Computed values

Formula, Space group, Case, Method, Result
MgCdZn₂Te₄, Cm, (001)-plane biaxial strain: +0.75%, DFT (r2SCAN), calculated band gap Eg 1.61 eV
ZrMoSi₄, Cmme, -, PET-OMAD-S (machine-learned potential), B0 153 GPa